Computed values

Within r2SCAN+rVV10, an atomically thin sheet of trigonal WSSe (space group P-3m1, no. 164) (1 monolayer) (remark: doubtful) is found to have an electron affinity of 3.33 eV.
Within DFT (PBE), a (11-20) slab of trigonal ordered In0.5Al0.5N (space group P3m1, no. 156) (d_slab = 8.3 Å) is found to have an electron affinity of 4.41 eV.
A (010) slab of brookite TiO2 (space group Pbca, no. 61) (d_slab = 9.3 Å) was studied in DFT (PBE), where its electron affinity equals 5.24 eV. When TiO2 (phase not stated) is measured, the electron affinity is 4.2 eV (approximate, solar cell photoanode).
A (0001) slab of hexagonal BiRb3 (space group P6_3/mmc, no. 194) (d_slab = 17.4 Å) was studied in WC, where its electron affinity equals 1.25 eV.
An atomically thin sheet of BiSbBr6 was studied in DFT-LDA, where its electron affinity equals 4.36 eV.
A (11-20) slab of trigonal In3P2As (space group P3m1, no. 156) (d_slab = 4.2 Å) was studied in DFT-LDA, where its electron affinity equals 3.81 eV.
The (100) surface of ZrO2 (space group Pca21) (10.6 Å film) was studied in HSE06 hybrid DFT (remark: doubtful: the cells may differ in a second way, such as a distortion that only some of them made, so their differences needn't come from the stated change), where its electron affinity equals 2.87 eV. When ZrO2 (phase not stated) is measured, the electron affinity is 2.07 eV.
A (11-20)-oriented slab of YScN2 (approx. thickness 8 Å, Al instead of the outermost Sc) was studied in DFT (PBE), where its electron affinity equals 1.96 eV.
An atomically thin sheet of rhombohedral CdCl2 (space group R-3m, no. 166) (2-layer stack) was studied in rev-vdW-DF2, where its electron affinity equals 4.51 eV.
A (110) slab of orthorhombic AlNaAsI (space group Fmmm, no. 69) (d_slab = 14.7 Å) was studied in DFT (PBE), where its electron affinity equals 3.67 eV.
Within PW91, a (10-10) slab of wurtzite CdTe (d_slab = 4.0 Å) is found to have an electron affinity of 3.49 eV. When CdTe (zinc blende, F-43m) is measured, the electron affinity is 4.3 eV.
An atomically thin sheet of trigonal BiSbI6 (space group P312, no. 149) (3-layer stack) was studied in PBE+D3(BJ), where its electron affinity equals 4.03 eV.
Within DFT (PBEsol), a Sb_Bi^0 center (next to 1 Se and 5 Te) in a sheet of Bi3SbSeSTe4 (20 atoms/cell) (remark: doubtful) is found to have an electron affinity of 4.42 eV.
Within PBE+D3(BJ), an atomically thin sheet of orthorhombic ordered WS0.5Se1.5 (space group Pmn2_1, no. 31) (1 monolayer) (remark: doubtful) is found to have an electron affinity of 3.67 eV.
Within DFT (PBE), the (010) surface of CaMgC2N4 (space group C2/m) (6.9 Å film) is found to have an electron affinity of 1.66 eV.
A (110) slab of B3 TiC (d_slab = 6.7 Å) was studied in DFT-LDA, where its electron affinity equals 3.74 eV.